First-principles data

compound  space group  system  theory  remark  result
Al8Mo3  No. 12  point defect Mo_i, most favourable hollow-site position identified, excluding dumbbell configurations, for the cell choice with β = 101°  r2SCAN + dilute-defect thermodynamics with r2SCAN vibrations  not checked against measurements; uses lower magnetic states in which it wasn't relaxed  base-10 logarithm of the equilibrium number of defects per lattice site at 400 °C in the stoichiometric compound -41.2; log10 of the equilibrium defect concentration per lattice site at 400 °C with 0.2 at.% excess Al -49.8; log10 of the equilibrium defect concentration per lattice site at 400 °C with 0.2 at.% excess Mo -33.3
CoSi2  No. 225  point defect Co_Si  RPBE + dilute-defect thermodynamics with r2SCAN vibrations  not checked against measurements; the vibrations may not be converged with the k-points  base-10 logarithm of the equilibrium number of defects per lattice site at 400 °C in the stoichiometric compound -16.8; log10 of the equilibrium defect concentration per lattice site at 400 °C with 0.2 at.% excess Co -11.2; log10 of the equilibrium defect concentration per lattice site at 400 °C with 0.2 at.% excess Si -20.8
Zr4Al3  No. 191  point defect Zr_Al  RPBE + dilute-defect thermodynamics with r2SCAN vibrations  not checked against measurements  base-10 logarithm of the equilibrium number of defects per lattice site at 400 °C in the stoichiometric compound -9.6; log10 of the equilibrium defect concentration per lattice site at 400 °C with 0.2 at.% excess Al -16.5; log10 of the equilibrium defect concentration per lattice site at 400 °C with 0.2 at.% excess Zr -2.7
Ru2Si  No. 62  point defect Ru_Si  RPBE + dilute-defect thermodynamics with r2SCAN vibrations  not checked against measurements  base-10 logarithm of the equilibrium number of defects per lattice site at 400 °C in the stoichiometric compound -7.1; log10 of the equilibrium defect concentration per lattice site at 400 °C with 0.2 at.% excess Ru -2.7; log10 of the equilibrium defect concentration per lattice site at 400 °C with 0.2 at.% excess Si -11.4